Simulation summary

When Ca2Pd2Al [C2/c] is calculated with r2SCAN, for the best-conducting or the mean polarisation, the energy of the lowest plasmon for the best-conducting or the mean polarisation is 9.02 eV.
When BaNb4O6 [P4/mmm] is calculated with r2SCAN, for the best-conducting or the mean polarisation, the energy of the lowest plasmon for the best-conducting or the mean polarisation is 13.40 eV.
We ran r2SCAN, for the best-conducting or the mean polarisation on CsHg2 [Imma] (remark: above a zero of ε1 at 1.75 eV that is too damped to count) and found that its energy of the lowest plasmon for the best-conducting or the mean polarisation is 6.22 eV.
We ran r2SCAN, for the best-conducting or the mean polarisation on K2MoAs2 [R-3] (remark: above a zero of ε1 at 0.99 eV that is too damped to count) and found that its energy of the lowest plasmon for the best-conducting or the mean polarisation is 5.17 eV.
When NaCaAl4 [F-43m] (wavelength: 633, thickness: 10) is calculated with PBEsol, for the best-conducting or the mean polarisation, the energy of the lowest plasmon for the best-conducting or the mean polarisation is 12.57 eV.
We ran r2SCAN+rVV10, for the best-conducting or the mean polarisation on Sc3In2Se4 [P-3m1] and found that its energy of the lowest plasmon for the best-conducting or the mean polarisation is 17.17 eV.
When Li5Mg3Pd5Ge5 [R3m] (wavelength: 532, thickness: 10) is calculated with PBEsol, for the best-conducting or the mean polarisation, the energy of the lowest plasmon for the best-conducting or the mean polarisation is 2.57 eV.
When barium pernitride [P42/mnm] is calculated with r2SCAN+D3, for the best-conducting or the mean polarisation, the energy of the lowest plasmon for the best-conducting or the mean polarisation is 2.33 eV.
We ran r2SCAN, for the best-conducting or the mean polarisation on Sr2MgAl3 [P63/mmc] and found that its energy of the lowest plasmon for the best-conducting or the mean polarisation is 11.76 eV.
When Zr3Al2C4 [R-3m] is calculated with r2SCAN+rVV10, for the best-conducting or the mean polarisation, the energy of the lowest plasmon for the best-conducting or the mean polarisation is 20.40 eV.
When SrPtAs [I41md] is calculated with r2SCAN, for the best-conducting or the mean polarisation, the energy of the lowest plasmon for the best-conducting or the mean polarisation is 13.87 eV.
When Mg8Mo5Pd7 [P4/mmm] (wavelength: 633, thickness: 10) is calculated with PBEsol, for the best-conducting or the mean polarisation (remark: above a zero of ε1 at 9.35 eV that is too damped to count), the energy of the lowest plasmon for the best-conducting or the mean polarisation is 15.02 eV.